Within r2SCAN-D4//ωB97X-D3(BJ), the gas-phase dissociative ionization e⁻ + GaOCl → GaCl⁺ + O + 2 e⁻ (remark: not checked against measurements) is found to have a thermodynamic threshold (T = 0 K) of 13.08 eV.